When a neutral aluminum-site vacancy (V_{Al}) in Ca₃Mg₂Al in No. 65 (36-atom supercell) is calculated with TM, the DOS near EF (about ±0.4 eV) is 0.717 states/eV per atom.

When Ni₁₁AsSi₄ in No. 123 (middle pair) is calculated with r2SCAN, the DOS near EF (about ±0.4 eV) is 0.652 states/eV per atom and the pair interaction energy E_int (negative values indicate attraction) is 0.315 eV.

We ran PBEsol on a neutral O interstitial in Ti2Mo6CN3 in C2 (36-atom cell) and found that its DOS near EF (about ±0.4 eV) is 0.487 states/eV per atom.

When Ca2Fe2Ge2N in C2/m is calculated with LDA, the DOS near EF (about ±0.4 eV) is 0.512 states/eV per atom.

We ran HSE06 on a neutral scandium-site vacancy (V_{Sc}) (15-fold site) in Sc₃PtC in No. 74 (30-atom supercell) and found that its DOS near EF (about ±0.4 eV) is 0.523 states/eV per atom.

When a neutral ruthenium-on-tantalum antisite defect (Ru_{Ta}) in Hf₃TaRu₂ in No. 123 (24-atom supercell) is calculated with HSE03, the DOS near EF (about ±0.4 eV) is 0.518 states/eV per atom.

We ran LDA on Pd4Ni4Pt in I4/mmm and found that its DOS near EF (about ±0.4 eV) is 1.577 states/eV per atom, its spin polarisation near the Fermi level is -43.17 % and its highest spin magnetic moment among all atomic sites is 0.742 Bohr magnetons.

We ran SOGGA11 on a neutral Co-on-Sn antisite in Fe2CoSnN in P4/mmm (30-atom cell) and found that its DOS near EF (about ±0.4 eV) is 0.965 states/eV per atom, its spin polarisation near the Fermi level is -18.34 %, its net spin magnetic moment per cell is 23.67 Bohr magnetons and its highest spin magnetic moment among all atomic sites is 1.921 Bohr magnetons.